| Compound | Symmetry | Method | Remark | Result |
|---|---|---|---|---|
| Li4OBrCl | Cmcm | MACE-MPA-0 (machine-learned potential) | - | GH 14.99 GPa; polycrystalline Young's modulus (Hill) 40.01 GPa; Γ-point frequency of the computational cell's topmost phonon branch 577.4 cm-1; ΔE_mix vs. I4/mmm Li4OBr2 and I4/mmm Li4OCl2 3.170 meV atom⁻¹; Poisson's ratio νH in the Hill approximation 0.334; aggregate compressional wave velocity VP 4.841 km/s |
| Ga5InNP4As | R3 | PET-OMAD-S (machine-learned potential) | - | GH 44.40 GPa; polycrystalline Young's modulus (Hill) 112.8 GPa; elastic tensor component C11 143.7 GPa; elastic tensor component C12 56.86 GPa; elastic tensor component C13 40.61 GPa; elastic tensor component C33 173.6 GPa |
| Nb12AlSi5C6 | P-62m | MACE-MPA-0 (machine-learned potential) | - | GH 81.73 GPa; polycrystalline Young's modulus (Hill) 212.5 GPa; Γ-point frequency of the computational cell's topmost phonon branch 533.1 cm-1; ΔE_mix vs. P63/mmc Nb2AlC and P63/mmc Nb2SiC 11.52 meV atom⁻¹; Poisson's ratio νH in the Hill approximation 0.300; aggregate compressional wave velocity VP 6.557 km/s |
| AgCo3 | Pmmn | EAM (force field) | - | GH 44.45 GPa; polycrystalline Young's modulus (Hill) 122.0 GPa; Poisson's ratio νH in the Hill approximation 0.372; aggregate compressional wave velocity VP 4.860 km/s; polycrystalline transverse sound velocity 2.193 km/s; ΘD (elastic) 314.9 K |
| BaSeAs2O8 | C2/m | DFT (PBEsol) | - | GH 30.35 GPa; polycrystalline Young's modulus (Hill) 76.48 GPa; Γ-point frequency of the computational cell's topmost phonon branch 884.8 cm-1; Poisson's ratio νH in the Hill approximation 0.260; aggregate compressional wave velocity VP 4.534 km/s; polycrystalline transverse sound velocity 2.583 km/s |
| Sr3GeO | Imma | DFT (PBEsol) | doubtful: differences from other cells or methods may come from unequal k-meshes, smearings or other settings | GH 18.68 GPa; polycrystalline Young's modulus (Hill) 49.80 GPa |
| PdCoZr4 | P4/mcc | PET-OMat-S (machine-learned potential) | - | GH 17.10 GPa; polycrystalline Young's modulus (Hill) 48.87 GPa; elastic tensor component C11 149.3 GPa; elastic tensor component C12 125.2 GPa; elastic tensor component C13 83.48 GPa; elastic tensor component C33 154.8 GPa |
| Ni4Cu2Ag | Amm2 | MACE-MPA-0 (machine-learned potential) | - | GH 65.57 GPa; polycrystalline Young's modulus (Hill) 172.3 GPa; Γ-point frequency of the computational cell's topmost phonon branch 252.6 cm-1; ΔE_mix vs. I4/mmm Ni4Cu3 and I4/mmm Ni4Ag3 30.59 meV atom⁻¹; Poisson's ratio νH in the Hill approximation 0.314; aggregate compressional wave velocity VP 5.150 km/s |